Calculated properties

We ran rigid-ion Morse (force field) on SrCaO2 (R-3m) (+2% biaxial strain in the (0001) plane) and found that its average volume per atom is 15.5 A^3/atom. When AgCuSb₂Se₄ (Pmn2₁) is calculated with MACE-MPA-0 (machine-learned potential), the average volume per atom is 26.4 A^3/atom. When InAlSe₃ (R3m) is calculated with PET-OMat-S+D3(BJ) (machine-learned potential), the average volume per atom is 24.5 A^3/atom. We ran HSE06 on Mg2Ni2Si3 (C2/m) (at 8 GPa) and found that its calculated bandgap energy is 0.00 eV. When Ca₄Mg₂As₂BiSb (Cm) (+1% uniaxial strain along [001], other dimensions held) is calculated with HSE06, the calculated minimum direct energy gap is 1.611 eV. When HgNiC4N4S4 (I-4) is calculated with MS-B86bl, the total magnetic moment per atom is 0.14 Bohr magnetons per atom. When BaSe2Mo2O11 (Cmc21) (+0.75% biaxial strain in the (010) plane) is calculated with PBEsol, the conduction-band effective mass is 2.07 m0. When MoTiS₂Se₂ (P3m1) (+3% uniaxial strain along [11-20]) is calculated with HSE06+D3(BJ), the average volume per atom is 18.8 A^3/atom. We ran PET-OMat-S (machine-learned potential) on W₂NbGe₂Si₄ (Fmm2) (-1.5% uniaxial strain along [010]) and found that its average volume per atom is 14.5 A^3/atom. When HgI (Pm-3m) (at 0.5 GPa) is calculated with PBEsol (remark: doubtful: it includes the strain energy of another functional's geometry), the enthalpy with the I4/mmm phase taken as zero is 234.8 meV atom⁻¹. We ran BEEF-vdW on Si₂AsP (Amm2) and found that its average DOS within approximately ±0.4 eV of the Fermi level is 0.204 states/eV per atom. We ran r²SCAN on Al₅Rh₆Ti (Cmmm) and found that its average DOS within approximately ±0.4 eV of the Fermi level is 0.453 states/eV per atom.